HSE06 on r2SCAN+rVV10 geometries run on (Mg, Ti) co-doped layered hexagonal AlN with 8.33% Mg and 8.33% Ti on the cation sites, layers held flat, fully relaxed, single Al40Mg4Ti4N48 SQS (remark: not checked against measurements) finished: energy relative to the wurtzite phase = 132.1 meV per formula unit
r2SCAN+rVV10 run on layered hexagonal (held flat) AlN with Ca on 8.33% of the cation sites and O on 8.33% of the anion sites, stress-free, one quasi-random Al44Ca4N44O4 cell (remark: not checked against measurements) finished: energy relative to the wurtzite phase = 206.6 meV per formula unit